Calculated properties

G0W0@ωB97X-D3(BJ)//ωB97X-D3(BJ) run on gaseous MoOBr, name: bromooxomolybdenum (remark: not checked against measurements) finished: vertical ionization energy from occupied level 1 (counted from the HOMO, degenerate levels as one) = 8.5 eV, vertical ionization energy from occupied level 2 (counted from the HOMO, degenerate levels as one) = 9.9 eV, vertical ionization energy from occupied level 3 (counted from the HOMO, degenerate levels as one) = 11.0 eV, vertical ionization energy from occupied level 4 (counted from the HOMO, degenerate levels as one) = 11.1 eV, vertical ionization energy from occupied level 5 (counted from the HOMO, degenerate levels as one) = 11.2 eV, vertical ionization energy from occupied level 6 (counted from the HOMO, degenerate levels as one) = 11.5 eV
G0W0@ωB97X-D3(BJ)//ωB97X-D3(BJ) run on gaseous CrS, name: chromium monosulfide (remark: not checked against measurements; spin-contaminated) finished: vertical ionization energy from occupied level 1 (counted from the HOMO, degenerate levels as one) = 7.5 eV, vertical ionization energy from occupied level 2 (counted from the HOMO, degenerate levels as one) = 8.2 eV, vertical ionization energy from occupied level 3 (counted from the HOMO, degenerate levels as one) = 8.8 eV, vertical ionization energy from occupied level 4 (counted from the HOMO, degenerate levels as one) = 9.0 eV, vertical ionization energy from occupied level 5 (counted from the HOMO, degenerate levels as one) = 9.1 eV, vertical ionization energy from occupied level 6 (counted from the HOMO, degenerate levels as one) = 9.6 eV
G0W0@ωB97X-D3(BJ)//ωB97X-D3(BJ) run on gaseous BMe(OiPr), name: isopropoxo(methyl)boron (remark: not checked against measurements) finished: vertical ionization energy from occupied level 1 (counted from the HOMO, degenerate levels as one) = 7.4 eV, vertical ionization energy from occupied level 2 (counted from the HOMO, degenerate levels as one) = 11.6 eV, vertical ionization energy from occupied level 3 (counted from the HOMO, degenerate levels as one) = 12.0 eV, vertical ionization energy from occupied level 4 (counted from the HOMO, degenerate levels as one) = 12.6 eV, vertical ionization energy from occupied level 5 (counted from the HOMO, degenerate levels as one) = 13.1 eV, vertical ionization energy from occupied level 6 (counted from the HOMO, degenerate levels as one) = 13.2 eV
G0W0@ωB97X-D3(BJ)//ωB97X-D3(BJ) run on gaseous GeMe3(tBu), name: (tert-butyl)trimethylgermane finished: vertical ionization energy from occupied level 1 (counted from the HOMO, degenerate levels as one) = 9.3 eV, vertical ionization energy from occupied level 2 (counted from the HOMO, degenerate levels as one) = 10.4 eV, vertical ionization energy from occupied level 3 (counted from the HOMO, degenerate levels as one) = 11.7 eV, vertical ionization energy from occupied level 4 (counted from the HOMO, degenerate levels as one) = 13.0 eV, vertical ionization energy from occupied level 5 (counted from the HOMO, degenerate levels as one) = 13.5 eV, vertical ionization energy from occupied level 6 (counted from the HOMO, degenerate levels as one) = 13.8 eV
G0W0@ωB97X-D3(BJ)//ωB97X-D3(BJ) run on gaseous PF2, name: phosphorus difluoride (remark: not checked against measurements) finished: vertical ionization energy from occupied level 1 (counted from the HOMO, degenerate levels as one) = 9.2 eV, vertical ionization energy from occupied level 2 (counted from the HOMO, degenerate levels as one) = 13.1 eV, vertical ionization energy from occupied level 3 (counted from the HOMO, degenerate levels as one) = 14.0 eV, vertical ionization energy from occupied level 4 (counted from the HOMO, degenerate levels as one) = 16.0 eV, vertical ionization energy from occupied level 5 (counted from the HOMO, degenerate levels as one) = 16.7 eV, vertical ionization energy from occupied level 6 (counted from the HOMO, degenerate levels as one) = 17.1 eV
G0W0@ωB97X-D3(BJ)//ωB97X-D3(BJ) run on gaseous Al(GeH3)Cl2, name: dichloro(germyl)aluminium finished: vertical ionization energy from occupied level 1 (counted from the HOMO, degenerate levels as one) = 10.6 eV
G0W0@ωB97X-D3(BJ)//ωB97X-D3(BJ) run on gaseous SiH3Et, name: ethylsilane finished: vertical ionization energy from occupied level 1 (counted from the HOMO, degenerate levels as one) = 11.2 eV, vertical ionization energy from occupied level 2 (counted from the HOMO, degenerate levels as one) = 12.2 eV, vertical ionization energy from occupied level 3 (counted from the HOMO, degenerate levels as one) = 13.1 eV, vertical ionization energy from occupied level 4 (counted from the HOMO, degenerate levels as one) = 13.5 eV, vertical ionization energy from occupied level 5 (counted from the HOMO, degenerate levels as one) = 14.9 eV, vertical ionization energy from occupied level 6 (counted from the HOMO, degenerate levels as one) = 15.7 eV